Computed values

compound & system & functional & remark & Arrhenius activation energy of desorption of the gaseous product (250 °C) [eV] & log10 of the rate constant of desorption of the gaseous product in s⁻¹ (250 °C) \\
\hline
amorphous SiO2 with 4.1 OH per nm² & reaction O-H* + TiI4 → O-TiI3* + HI, 1.45 nm² cell, gas at 10 Pa & transition-state theory on HSE06-D3(BJ)//r2SCAN+rVV10 & not checked against measurements; one patch of a glass that a learned potential made; the slab has a lower form & 0.25 & 11.9 \\